Simulation summary

## ZnNi₉Hf₂ (space group P4/mmm)
DFT-r2SCAN results
field gradient Vzz (Hf): 0.56 ×10²¹ V/m²
field gradient's asymmetry (Hf): 0.00
quadrupole coupling size (Hf): 45.8 MHz
highest NQR line (Hf): 9.82 MHz
field gradient Vzz (Zn): -0.14 ×10²¹ V/m²
field gradient's asymmetry (Zn): 0.00

## NpCa₂Na₃S₆ (space group C2/m)
DFT-r2SCAN results
mean Bader charge (Na): 0.87 e
mean Bader charge (Ca): 1.51 e
mean Bader charge (Np): 2.07 e
mean Bader charge (S): -1.28 e

## CaBa₂AsO₆ (space group Fm3̄m)
DFT-r2SCAN results
shear modulus: 63.3 GPa
Young's modulus: 162 GPa
Poisson ratio: 0.28
density: 5.75 g/cm³
hydrostatic bulk modulus: 122 GPa
universal anisotropy index: 0.08

## Ni₂TaTe₃ (space group P2₁/m)
r2SCAN+rVV10 results
colour CIELAB (L*): 71
colour CIELAB (a*): 2
colour CIELAB (b*): -2
colour CIELAB (C*): 3